{"compound": "Ga5Si", "space_group": "R-3m", "method": "r2SCAN meta-GGA", "volume [Å³/atom]": 21.2}
{"compound": "BeB2C2", "space_group": "Pmc21", "method": "r2SCAN meta-GGA", "shear modulus [GPa]": 141, "Young's modulus [GPa]": 338}
{"compound": "VMoCoAgZnSi", "space_group": "P1", "method": "r2SCAN meta-GGA", "density [g/cm³]": 8.17, "energy above competing phases [meV/atom]": 416, "cohesive energy [eV/atom]": 3.92, "states at Fermi level [per eV per atom]": 0.61}
{"compound": "Nb2Mn3Ga", "space_group": "P63/mmc", "method": "r2SCAN meta-GGA", "bulk modulus [GPa]": 117}